First-principles data

CrF3 (chromic fluoride) (space group I4_132, #214)
functional: r2SCAN+U
formation energy: -2.9 eV/atom
measured: CrF3 (R-3c): formation enthalpy = -266 kcal/mol (298 K)

Rb2SrWO5 (space group Cmcm, #63)
functional: GGA-PBEsol
formation energy: -2.3 eV/atom

LiAlSCl2 (space group Cc, #9)
functional: r²SCAN
formation energy: -1.7 eV/atom

La2ScRh3 (space group R-3m, #166)
functional: GGA-PBE
formation energy: -0.7 eV/atom

BiMn7O12 (space group Cm, #8)
functional: r2SCAN+U
formation energy: -1.9 eV/atom

Na2ICl (space group P3m1, #156)
functional: r²SCAN
formation energy: -1.7 eV/atom

Pt2SnGeTe2 (space group P-1)
functional: r2SCAN+rVV10
formation energy: -0.5 eV/atom

Li2CaOsN4 (space group I-42m)
functional: GGA-PBE
formation energy: -0.4 eV/atom

NaTl2CeI6 (space group Fm-3m, #225)
functional: r2SCAN+U
formation energy: -1.2 eV/atom

ReTcBr8 (space group Pc, #7)
functional: r2SCAN+rVV10
formation energy: -0.5 eV/atom

RbPd3As2 (space group C2/m)
functional: r²SCAN
formation energy: -0.5 eV/atom

CsSbSe2 (space group C2/c)
functional: optB86b-vdW
formation energy: -0.7 eV/atom

Au2Bi (space group Fd-3m)
functional: r²SCAN
formation energy: 0.0 eV/atom

BiAl2AsO6 (space group P-3, #147)
functional: r2SCAN+rVV10
formation energy: -2.3 eV/atom

BeAl2S4 (space group Fd-3m)
functional: HSEsol
formation energy: -1.2 eV/atom

Pa3NbSb5 (space group P6_3/mcm, #193)
functional: r2SCAN+rVV10
formation energy: -0.6 eV/atom